We ran DFT-PBEsol on a (001)-oriented wolframite-type MnWO₄ surface (10.0 Å thick film) and found that its electron affinity is 4.45 eV.
When a neutral S vacancy (site 1 of 2) in a sheet of W4S3O5 (36-atom cell) is calculated with DFT (LDA) (remark: doubtful), the electron affinity is 4.67 eV.
We ran DFT-PBE on a (010)-oriented monoclinic Cd₃ZnSe₂Te₂ surface in Cm, monoclinic (4.4 Å thick film) and found that its electron affinity is 3.59 eV.
When a sheet of GeBiSbTeSe3 is calculated with DFT-PBE (remark: doubtful), the electron affinity is 4.72 eV.
We ran HSE06@PBE on the (110) surface of chalcopyrite CdGeP2 in I-42d (6.1 Å film) and found that its electron affinity is 4.56 eV. As measured, CdGeP2 (chalcopyrite, I-42d) has an electron affinity of 3.98 eV.
When a two-dimensional crystal of Mo₃Se₂STe₃ is calculated with DFT-r2SCAN (remark: doubtful), the electron affinity is 3.56 eV.
We ran HSE06@PBE on a (11-20) film of GaAlN2 (about 8 Å thick, with In for the outermost Al) and found that its electron affinity is 3.77 eV.
We ran DFT-HSE06 on Co_Cr in a sheet of Cr₂F₃Cl₃ (25% Co substitution) (remark: doubtful) and found that its electron affinity is 6.64 eV.
We ran DFT-PBE on a (11-20)-oriented rhombohedral Pb₂SSe surface in R-3m, rhombohedral (4.3 Å thick film) and found that its electron affinity is 3.15 eV.
We ran PBE+D3(BJ) on a sheet of InGaSe2 in P3m1 (2 layers) and found that its electron affinity is 4.63 eV.
When a (100)-oriented orthorhombic In₅P₄As surface in Imm2, orthorhombic (8.5 Å thick film) is calculated with DFT-PBE, the electron affinity is 4.03 eV.
When a (0001) slab of SiO₂ (approx. thickness 7 Å, S instead of the outermost O) is calculated with DFT-PBE, the electron affinity is 4.31 eV.
We ran PBE+D3(BJ) on the (110) surface of CdO in F-43m (10.9 Å film) and found that its electron affinity is 5.20 eV.
When the (101) surface of ZrO2 in P42/nmc (11.8 Å film) is calculated with DFT-PBE, the electron affinity is 3.09 eV. In experiments on ZrO2 (phase not stated), the electron affinity is 2.4 eV.
When a (100)-oriented tetragonal InAl₂PAs₂ surface in I-4m2, tetragonal (6.1 Å thick film) is calculated with DFT-PBEsol, the electron affinity is 5.03 eV.
We ran DFT-PBEsol on a (11-20)-oriented rhombohedral GaAlNAs surface in R3m, rhombohedral (5.3 Å thick film) and found that its electron affinity is 4.30 eV.
When the (11-20) surface of LiNbO3-type ZnGeO3 in R3c (7.6 Å film) is calculated with PBE+D3, the electron affinity is 5.73 eV.
We ran r2SCAN+D3(BJ) on a sheet of In3GaSe3S in Pm (2 layers) (remark: doubtful) and found that its electron affinity is 4.44 eV.
We ran PBE0 on a (10-10)-oriented trigonal Mg₂CdO₃ surface in P-3m1, trigonal (10.8 Å thick film) and found that its electron affinity is 3.08 eV.
We ran DFT (LDA) on the (010) surface of Ta2O5 in Cmmm (13.0 Å film) and found that its electron affinity is 5.11 eV. In experiments on Ta2O5 (phase not stated), the electron affinity is 3.2 eV.
We ran DFT-PBEsol on the (11-20) surface of Cd2PI in P3m1 (10.9 Å film) and found that its electron affinity is 4.03 eV.
We ran PBE+D3 on the (10-10) surface of wurtzite ZnO in P63mc (5.7 Å film) and found that its electron affinity is 4.53 eV. Measurements on it find an electron affinity of 4.6 eV (single crystal, (10-10) face, sputtered and annealed, extrapolated to time zero after annealing, ARUPS).
We ran HSE06@PBE on a (110)-oriented zircon-type HfSiO₄ surface (7.0 Å thick film) and found that its electron affinity is 3.16 eV.
We ran HSE06@PBE on a (001)-oriented orthorhombic CaI₂ surface in Pnnm, orthorhombic (11.4 Å thick film) and found that its electron affinity is 1.96 eV.